{"formula": "wurtzite ZnO(101̄0), hydroxylated with 3.0 nm⁻² terminal OH, 3.0 nm⁻² bridging OH and 3.0 nm⁻² H₂O", "case": "reaction O-H* + InMe3 → O-InMe2* + CH4 (first ligand exchange), 1.34 nm² cell", "xc": "r2SCAN+rVV10", "zero-point energy correction to the transition-state energy relative to the separated reactants [eV]": -0.06, "ZPE correction to the reaction energy, separated reactants → separated products [eV]": 0.02}
{"formula": "amorphous Si2N2O with 1.7 NH2, 3.4 OH and 3.4 NH per nm²", "case": "etch step (*NH)(*O)SiF2 + HF(g) + HF(g) → (*NH)SiF3 + *OH + HF(g) (HF breaking the Si-O back bond, with a second HF as the proton's relay; once the site has reacted with 1 HF), at the Si that starts bonded to F at 1.58, F at 1.60, O at 1.62 and N at 1.68 Å, whose 1.62 Å bond breaks, 1.18 nm² cell", "xc": "r2SCAN+rVV10", "remark": "one patch of a glass that a learned potential made; one site of one small amorphous model; the saddle covers only a later part of the step; the surface is metastable, as it has a lower form", "ZPE correction to the transition-state energy relative to the separated reactants [eV]": 0.10}
{"formula": "α-cristobalite SiO₂(101) at a single-silanol coverage of 4.9 groups/nm²", "case": "etch step (*CH2)SiF3 + HF(g) + NH3(g) → *CH3 + NH3(g) + SiF4(g) (HF breaking the last Si-C back bond, with NH3 as the proton's relay), 1.63 nm² cell", "xc": "r2SCAN+rVV10", "remark": "the saddle covers only a later part of the step", "ZPE correction to the transition-state energy relative to the separated reactants [eV]": 0.12}
{"formula": "amorphous phase of Nb₂O₅", "case": "reaction Nb-O + CH3OH → Nb-OCH3 + H-O of one molecule with one Nb-O bond, at one 3.39 Å bond picked for a low transition state, with the attacked Nb bonded to 5 O, and the leaving O to 2 Nb at angles of 113° and 134° to the bond", "xc": "r2SCAN+rVV10", "remark": "a learned potential made the glass; other bonds change too; rough, as the saddle's unstable mode wasn't resolved; the attacked bond doesn't fully break; counted from a lower form of the glass", "change in zero-point energy from the isolated gas molecule and empty glass to the transition state [eV]": 0.00}
{"formula": "amorphous phase of GeSe₂", "case": "reaction Se-Se + H2S → Se-SH + H-Se of one molecule with one Se-Se bond, at one 2.35 Å bond picked as typical, with the attacked Se bonded to 1 Se and 1 Ge, and the leaving Se to 1 Se and 1 Ge at an angle of 94° to the bond", "xc": "r2SCAN+rVV10", "remark": "a learned potential made the glass; the highest of 2 saddles; leaves out any barrier to the bond's final parting; a higher saddle may lie on the way", "change in zero-point energy from the isolated gas molecule and empty glass to the transition state [eV]": -0.02}
{"formula": "amorphous Hf2Si2O5N2", "case": "reaction Si-O + NH3 → Si-NH2 + H-O of one molecule with one Si-O bond, at one 1.65 Å bond picked as typical, with the attacked Si bonded to 2 O and 2 N, and the leaving O to 1 Si and 2 Hf at angles of 85° and 133° to the bond", "xc": "r2SCAN+rVV10", "remark": "a learned potential made the glass; other bonds change too; the highest of 2 saddles; includes a lasting rearrangement of the glass; a higher saddle may lie on the way", "change in zero-point energy from the isolated gas molecule and empty glass to the transition state [eV]": 0.07}
{"formula": "β-Si₃N₄(0001) with NH₂ and NH coverages of 6.0 and 6.0 nm⁻²", "case": "etch step (*N)2(*NH)Si(SH) + HF(g) + H2O(g) → (*N)2SiF(SH) + *NH2 + H2O(g) (HF breaking the Si-N back bond (to *NH), with H2O as the proton's relay), 1.50 nm² cell", "xc": "r2SCAN+rVV10", "ZPE correction to the transition-state energy relative to the separated reactants [eV]": 0.23}
{"formula": "PSG with a cation fraction P/(P + Si) of 1/9 (model Si₃₂P₄O₇₄)", "case": "reaction P-O + H2S → P-SH + H-O of one molecule with one P-O bond, at one 1.58 Å bond picked for a low transition state, with the attacked P bonded to 4 O, and the leaving O to 1 P and 1 Si at an angle of 143° to the bond", "xc": "r2SCAN+rVV10", "remark": "the glass is a bond-switching model; other bonds change too; the highest of 2 saddles; rough, as the saddle's unstable mode wasn't resolved; a higher saddle may lie on the way", "change in zero-point energy from the isolated gas molecule and empty glass to the transition state [eV]": 0.12}
{"formula": "amorphous phase of Y₂O₃", "case": "reaction Y-O + NH3 → Y-NH2 + H-O of one molecule with one Y-O bond, at one 2.21 Å bond picked as typical, with the attacked Y bonded to 6 O, and the leaving O to 4 Y at angles of 94°, 106° and 132° to the bond", "xc": "r2SCAN+rVV10", "remark": "a learned potential made the glass; other bonds change too; the highest of 2 saddles; the attacked bond doesn't fully break; includes a lasting rearrangement of the glass", "change in zero-point energy from the isolated gas molecule and empty glass to the transition state [eV]": 0.10}
{"formula": "amorphous ZrSiO4", "case": "reaction Zr-O + NH3 → Zr-NH2 + H-O of one molecule with one Zr-O bond, at one 2.24 Å bond picked as typical, with the attacked Zr bonded to 6 O, and the leaving O to 1 Si and 2 Zr at angles of 106° and 129° to the bond", "xc": "r2SCAN+rVV10", "remark": "a learned potential made the glass; other bonds change too; the attacked bond doesn't fully break", "change in zero-point energy from the isolated gas molecule and empty glass to the transition state [eV]": 0.09, "zero-point energy correction to the reaction energy (relative to the free gas and the empty glass) [eV]": 0.10}
{"formula": "hydrogenated amorphous silicon, with 10% H (modelled as H12Si108)", "case": "reaction Si-Si + HCl → Si-Cl + H-Si of one molecule with one Si-Si bond, at one 2.33 Å bond picked for a low transition state, with the attacked Si bonded to 4 Si, and the leaving Si to 4 Si at angles of 89°, 111° and 134° to the bond", "xc": "r2SCAN+rVV10", "remark": "a learned potential made the glass; other bonds change too; some cells of the glass have a lower form", "change in zero-point energy from the isolated gas molecule and empty glass to the transition state [eV]": -0.04}
{"formula": "amorphous phase of SrTiO₃", "case": "reaction Ti-O + H2 → Ti-H + H-O of one molecule with one Ti-O bond, at one 1.79 Å bond picked for a low transition state, with the attacked Ti bonded to 5 O, and the leaving O to 1 Ti and 3 Sr at angles of 108°, 119° and 131° to the bond", "xc": "r2SCAN+rVV10", "remark": "a learned potential made the glass; other bonds change too; reducing the cations instead may be far more favourable; the attacked bond doesn't fully break", "change in zero-point energy from the isolated gas molecule and empty glass to the transition state [eV]": 0.12, "zero-point energy correction to the reaction energy (relative to the free gas and the empty glass) [eV]": 0.23}
{"formula": "pristine InP(110) surface", "case": "etch step COF2(g) → COF (on 1 P) + F (on 1 In) (COF2 breaking its C-F bond), 1.47 nm² cell", "xc": "r2SCAN+rVV10", "remark": "the saddle covers only a later part of the step", "zero-point energy correction to the transition-state energy, relative to the separated reactants [eV]": -0.03}
{"formula": "amorphous phase of TeO₂", "case": "reaction Te-O + H2O → Te-OH + H-O of one molecule with one Te-O bond, at one 2.13 Å bond picked as typical, with the attacked Te bonded to 4 O, and the leaving O to 2 Te at an angle of 132° to the bond", "xc": "r2SCAN+rVV10", "remark": "a learned potential made the glass", "change in zero-point energy from the isolated gas molecule and empty glass to the transition state [eV]": 0.01}